Calculated properties

[ωB97M-V/C-PCM//B3LYP-D4] HCl attack on an InCl2(H2O)-AsH2 cluster representing InAs with In–As bond rupture in aqueous medium, 3 further explicit waters, etchant at 1 mol/L, its parts already together, a path on which the metal first binds the new group (remark: this method missed its lab check; in ωB97M-V/SMD it lies below a neighboring minimum, so is no barrier from that side; the vibrations don't confirm a saddle; includes the metal's uptake of water; the metal may hold too few waters): TS3 free energy vs. free reactants (In-As bond rupture, 25 °C) = -8.9 kJ/mol
[ωB97M-V/SMD//B3LYP-D4] the aqueous cleavage of the Sb-O bond of Sb(OH)2-OSb(OH)2 (a cluster model of the native oxide of a III-V compound of Sb) by HF2⁻, 3 further explicit waters, etchant at 1 mol/L, associative path (remark: this method missed its lab check; no saddle was found, so a constrained structure stands in for it): TS3 free energy vs. free reactants (Sb-O bond rupture, 25 °C) = 18.6 kJ/mol
[ωB97M-V/SMD//B3LYP-D4] aqueous reaction Si(NH2)2(OH)-NHSiH3 + HF + HCl (Si–N cleavage, silicon nitride cluster model), 3 further explicit waters, etchant at 1 mol/L, its parts already together, associative path (remark: this method missed its lab check; in ωB97M-V/SMD it lies below a neighboring minimum, so is no barrier from that side): ΔG(separated reactants → H-transfer TS3) at 25 °C = -78.2 kJ/mol
[LC-ωPBE-D3(BJ)/SMD//B3LYP-D4] splitting of the Ge-H bond of the SiGe model compound Ge(SiH3)(OH)2-H by the F⁻ anion in water, 3 further explicit waters, etchant at 1 mol/L, associative path (remark: this method missed its lab check; in ωB97M-V/SMD it lies below a neighboring minimum, so is no barrier from that side): ΔG(separated reactants → H-transfer TS3) at 25 °C = 143.7 kJ/mol
[PBE0-D3(BJ)/SMD//B3LYP-D4] aqueous cleavage of the Si-Si bond of SiH3-SiH3 (a cluster model of silicon) by water (helped by ethylenediamine), 3 further explicit waters, etchant at 1 mol/L, associative path (remark: this method missed its lab check; in ωB97M-V/SMD it lies below a neighboring minimum, so is no barrier from that side): ΔG(separated reactants → H-transfer TS3) at 25 °C = 45.4 kJ/mol
[LC-ωPBE-D3(BJ)/SMD//B3LYP-D4] Si–N bond cleavage in Si(NHSiH3)2(OH)-NHSiH3 (a silicon nitride cluster model) by OH⁻ with N(CH3)4⁺ in aqueous solution, 3 further explicit waters, etchant at 1 mol/L, its parts already together, associative path (remark: this method missed its lab check; in ωB97M-V/SMD it lies below a neighboring minimum, so is no barrier from that side): TS3 free energy vs. free reactants (Si-N bond rupture, 25 °C) = 44.8 kJ/mol
[r²SCAN-D4/SMD//B3LYP-D4] Si–Ge bond cleavage in Si(GeH3)F2-GeH3 (a cluster model of SiGe) by F⁻ in aqueous solution, 3 further explicit waters, etchant at 1 mol/L, associative path (remark: this method missed its lab check; no saddle was found, so a constrained structure stands in for it; in ωB97M-V/SMD it lies below a neighboring minimum, so is no barrier from that side): G(TS3, Si-O forming) − G(separated reactants) at 25 °C = 26.0 kJ/mol
[PBE0-D3(BJ)/SMD//B3LYP-D4] aqueous Zr–N bond cleavage by H2O2 (O–O bond intact) in the Zr(OH)3-NHZr(OH)3 cluster model of an oxidized zirconium nitride surface, 3 further explicit waters, etchant at 1 mol/L, a path on which the metal first binds the new group (remark: this method missed its lab check; in ωB97M-V/SMD it lies below a neighboring minimum, so is no barrier from that side; includes the metal's uptake of water; the metal may hold too few waters; forms with a further bridge, which can be much lower, were left out): ΔG‡ of TS3 for Zr–O formation with H transfer at 25 °C, measured from the separated reactants = -141.7 kJ/mol
[PBE0-D3(BJ)/SMD//B3LYP-D4] aqueous-phase oxidation of GaCl2(H2O)-AsH2 (a model cluster for GaAs) with Br2 at the Ga-As bond, 3 further explicit waters, etchant at 1 mol/L, multistep oxidation (remark: this method missed its lab check; no saddle was found, so a constrained structure stands in for it; includes the metal's uptake of water; the metal may hold too few waters): ΔG‡ of TS3 for As–Br formation with H transfer at 25 °C, measured from the separated reactants = -82.0 kJ/mol
[ωB97M-V/SMD//B3LYP-D4] rupture of the Si–N linkage of Si(NHSiH3)2(NH2)–NH2 (a molecular model of silicon nitride) by HF and H3O⁺ acting together in water, 3 further explicit waters, etchant at 1 mol/L, its parts already together, associative path (remark: this method missed its lab check; no saddle was found, so a constrained structure stands in for it): TS3 free energy vs. free reactants (Si-N bond rupture, 25 °C) = -65.4 kJ/mol
[ωB97M-V/SMD//B3LYP-D4] rupture of the Si–N linkage of Si(NHSiH3)2F–NHSiH3 (a molecular model of silicon nitride) by HF and H3O⁺ acting together in water, 3 further explicit waters, etchant at 1 mol/L, its parts already together, associative path (remark: this method missed its lab check): G(TS3, Si-O forming) − G(separated reactants) at 25 °C = -20.5 kJ/mol, G(INT4, adduct) − G(separated reactants) at 25 °C = -57.3 kJ/mol, ΔG of the fifth intermediate (adduct) vs. separated reactants at 25 °C = -40.2 kJ/mol, Gibbs energy at 25 °C of transition state 5 (2 hydrogen transfers) with respect to the infinitely separated reactants = -27.8 kJ/mol, Gibbs free energy of intermediate 6 (adduct) relative to the separated reactants at 25 °C = -84.0 kJ/mol, G_rel of the 6th TS (Si–N bond scission, T = 25 °C, zero at separated reactants) = -47.6 kJ/mol
[ωB97M-V/C-PCM//B3LYP-D4] aqueous-phase scission by HF of the Ga–O linkage in the [Ga(OH)3–OSi(OH)3]⁻ cluster representing a silicate of gallium, 3 further explicit waters, etchant at 1 mol/L, a path on which the metal first binds the new group (remark: this method missed its lab check; in ωB97M-V/SMD it lies below a neighboring minimum, so is no barrier from that side; includes the metal's uptake of water; the metal may hold too few waters; forms with a further bridge, which can be much lower, were left out): TS3 free energy vs. free reactants (Ga-O bond rupture, 25 °C) = -10.3 kJ/mol
[PBE0-D3(BJ)/SMD//B3LYP-D4] the aqueous cleavage of the Si-H bond of SiH(GeH3)2-H (a cluster model of SiGe) by OH⁻, 3 further explicit waters, etchant at 1 mol/L, associative path (remark: this method missed its lab check; in ωB97M-V/SMD it lies below a neighboring minimum, so is no barrier from that side): ΔG(separated reactants → H-transfer TS3) at 25 °C = 52.9 kJ/mol
[ωB97M-V/SMD//B3LYP-D4] aqueous cleavage of the Ge-Ge bond of Ge(OH)2-Ge on an edge of a ten-atom cage cut from germanium and capped with H, as on a (100) face (a cluster model of germanium) by HF, 3 further explicit waters, etchant at 1 mol/L, associative path (remark: this method missed its lab check; in ωB97M-V/SMD it lies below a neighboring minimum, so is no barrier from that side): ΔG(separated reactants → H-transfer TS3) at 25 °C = 119.9 kJ/mol, free energy of the H-transfer transition state TS4 relative to the isolated reactants at 25 °C = 120.6 kJ/mol
[ωB97M-V/C-PCM//B3LYP-D4] Si–O bond cleavage in SiF3-OB(OH)2 (a borosilicate glass cluster model) by HF in aqueous solution, 3 further explicit waters, etchant at 1 mol/L, associative path (remark: this method missed its lab check; in ωB97M-V/SMD it lies below a neighboring minimum, so is no barrier from that side): ΔG(separated reactants → H-transfer TS3) at 25 °C = 11.0 kJ/mol
[PBE0-D3(BJ)/SMD//B3LYP-D4] aqueous cleavage of the Si-O bond of SiF2-O in the ring SiF2O(SiH2O)4 (a cluster model of SiO2) by HF2⁻, 3 further explicit waters, etchant at 1 mol/L, associative path (remark: this method missed its lab check; in ωB97M-V/SMD it lies below a neighboring minimum, so is no barrier from that side): ΔG(separated reactants → H-transfer TS3) at 25 °C = -0.8 kJ/mol
[PBE0-D3(BJ)/SMD//B3LYP-D4] the aqueous cleavage of the Si-Si bond of Si(SiH3)F2-SiH3 (a cluster model of silicon) by NH3, 3 further explicit waters, etchant at 1 mol/L, associative path (remark: this method missed its lab check; in ωB97M-V/SMD it lies below a neighboring minimum, so is no barrier from that side): G(TS3, 2 H transfers) − ΣG(isolated reactants) at 25 °C = 78.8 kJ/mol
[r²SCAN-D4/SMD//B3LYP-D4] H3PO4 attack on a WO2(OH)-OWO2OH cluster representing WO3 with W–O bond rupture in aqueous medium, 3 further explicit waters, etchant at 1 mol/L, a path on which the metal first binds the new group (remark: this method missed its lab check; no saddle was found, so a constrained structure stands in for it; in ωB97M-V/SMD it lies below a neighboring minimum, so is no barrier from that side; includes the metal's uptake of water; the metal may hold too few waters; forms with a further bridge, which can be much lower, were left out): TS3 free energy vs. free reactants (W-O bond rupture, 25 °C) = -8.8 kJ/mol
[r²SCAN-D4/SMD//B3LYP-D4] wet-etch step in which aqueous H3PO4 breaks the Si-N bond of SiH2(NH2)-NHSiH3 (a cluster representing high-hydrogen-content nitride or polysilazane), 3 further explicit waters, etchant at 1 mol/L, associative path (remark: this method missed its lab check; no saddle was found, so a constrained structure stands in for it): TS3 free energy vs. free reactants (Si-N bond rupture, 25 °C) = -13.4 kJ/mol
[PBE0-D3(BJ)/SMD//B3LYP-D4] aqueous cleavage of the Si-O bond of Si(OSi(OH)3)(OH)2-OSi(OH)3 (a cluster model of SiO2) by water, 3 further explicit waters, in pure water, associative path (remark: this method missed its lab check; in ωB97M-V/SMD it lies below a neighboring minimum, so is no barrier from that side; a structure keeps a stray imaginary mode): TS3 free energy vs. free reactants (Si-O bond rupture, 25 °C) = 70.1 kJ/mol
[LC-ωPBE-D3(BJ)/SMD//B3LYP-D4] hydrolysis of the Si–N bond in the silicon nitride cluster model Si(NH2)(OH)2-NH2 by water in aqueous solution, 3 further explicit waters, in pure water, associative path (remark: this method missed its lab check; in ωB97M-V/SMD it lies below a neighboring minimum, so is no barrier from that side): G(TS3, 2 H transfers) − ΣG(isolated reactants) at 25 °C = 45.8 kJ/mol
[r²SCAN-D4/SMD//B3LYP-D4] Si–N bond cleavage in the silicon oxynitride cluster model Si(NHSiH3)(OSiH3)(OH)-NHSiH3 by HF together with H3O⁺ in aqueous solution, 3 further explicit waters, etchant at 1 mol/L, its parts already together, associative path (remark: this method missed its lab check; no saddle was found, so a constrained structure stands in for it): TS3 free energy vs. free reactants (Si-N bond rupture, 25 °C) = -5.5 kJ/mol
[PBE0-D3(BJ)/SMD//B3LYP-D4] HF attack on a Si(OH)F2-OSi(OH)3 cluster representing SiO2 with Si–O bond rupture in aqueous medium, 3 further explicit waters, etchant at 1 mol/L, associative path (remark: this method missed its lab check; in ωB97M-V/SMD it lies below a neighboring minimum, so is no barrier from that side): TS3 free energy vs. free reactants (Si-O bond rupture, 25 °C) = 31.5 kJ/mol
[LC-ωPBE-D3(BJ)/SMD//B3LYP-D4] nucleophilic cleavage by F⁻ of the Si–N bond in the Si(NH2)F2-NH2 cluster model of Si3N4 in aqueous media, 3 further explicit waters, etchant at 1 mol/L, associative path (remark: this method missed its lab check; in ωB97M-V/SMD it lies below a neighboring minimum, so is no barrier from that side): G(TS3, 2 H transfers) − ΣG(isolated reactants) at 25 °C = 24.2 kJ/mol
[ωB97M-V/C-PCM//B3LYP-D4] the aqueous cleavage of the Si-Si bond of Si(OH)3-SiH3 (a cluster model of silicon) by water (helped by ethylenediamine), 3 further explicit waters, etchant at 1 mol/L, associative path (remark: this method missed its lab check; a structure keeps a stray imaginary mode): ΔG(separated reactants → H-transfer TS3) at 25 °C = 11.7 kJ/mol
[r²SCAN-D4/SMD//B3LYP-D4] rupture of the Si–N linkage of Si(NH2)3-NHSiH3, a molecular model of silicon nitride, by F⁻ together with NH4⁺ in aqueous medium, 3 further explicit waters, etchant at 1 mol/L, its parts already together, associative path (remark: this method missed its lab check; in ωB97M-V/SMD it lies below a neighboring minimum, so is no barrier from that side): TS3 free energy vs. free reactants (Si-N bond rupture, 25 °C) = 21.1 kJ/mol
[PBE0-D3(BJ)/SMD//B3LYP-D4] Si–O bond cleavage in Si(OH)3-OSn(OH)3 (tin silicate cluster model) by H3PO4 in aqueous solution, 3 further explicit waters, etchant at 1 mol/L, associative path (remark: this method missed its lab check; in ωB97M-V/SMD it lies below a neighboring minimum, so is no barrier from that side; includes the metal's uptake of water; the metal may hold too few waters; forms with a further bridge, which can be much lower, were left out): ΔG(separated reactants → H-transfer TS3) at 25 °C = 11.9 kJ/mol, free energy of the H-transfer transition state TS4 relative to the isolated reactants at 25 °C = 7.6 kJ/mol, relative free energy ΔG of the Si–O bond-breaking transition state TS5 at 25 °C (separated reactants taken as zero) = 14.6 kJ/mol
[r²SCAN-D4/SMD//B3LYP-D4] the aqueous cleavage of the Si-N bond of SiF3-NHSiH3 (a cluster model of silicon nitride) by acid hydrolysis with H3O⁺, 3 further explicit waters, etchant at 1 mol/L, associative path (remark: this method missed its lab check; no saddle was found, so a constrained structure stands in for it; probably too high, as the hydronium must stay beside the bond): TS3 free energy vs. free reactants (Si-N bond rupture, 25 °C) = 21.9 kJ/mol
[r²SCAN-D4/SMD//B3LYP-D4] NH3-aided reaction of Si(NH2)3-N(SiH3)2 (SiN cluster model) with liquid water to break the Si-N bond, 3 further explicit waters, etchant at 1 mol/L, associative path (remark: this method missed its lab check; in ωB97M-V/SMD it lies below a neighboring minimum, so is no barrier from that side): G(TS3, 2 H transfers) − ΣG(isolated reactants) at 25 °C = 19.9 kJ/mol
[ωB97M-V/C-PCM//B3LYP-D4] Sn–O bond cleavage in Sn(OH)3-OSn(OH)3 (a cluster model of SnO2) by F⁻ in aqueous solution, 6 further explicit waters, etchant at 1 mol/L, a path on which the metal first binds the new group (remark: this method missed its lab check; no saddle was found, so a constrained structure stands in for it; includes the metal's uptake of water; the metal may hold too few waters; forms with a further bridge, which can be much lower, were left out): TS3 free energy vs. free reactants (Sn-O bond rupture, 25 °C) = -73.7 kJ/mol
[ωB97M-V/SMD//B3LYP-D4] the aqueous oxidation of the Ge-Si bond of Ge(OSiH3)3-SiH3 (a cluster model of SiGe under its native oxide) by HO2⁻, 3 further explicit waters, etchant at 1 mol/L, multistep oxidation (remark: this method missed its lab check; in ωB97M-V/SMD it lies below a neighboring minimum, so is no barrier from that side): TS3 free energy vs. free reactants (Ge-Si bond rupture, 25 °C) = -12.1 kJ/mol
[PBE0-D3(BJ)/SMD//B3LYP-D4] splitting of the silicon model compound Si(SiH3)2(OH)-SiH3 at the Si-Si bond by the HF2⁻ anion in water, 1 further explicit water, etchant at 1 mol/L, associative path (remark: this method missed its lab check; in ωB97M-V/SMD it lies below a neighboring minimum, so is no barrier from that side; with so few waters the separated reactants lie too high, so the etchant seems too reactive): ΔG(separated reactants → H-transfer TS3) at 25 °C = 65.6 kJ/mol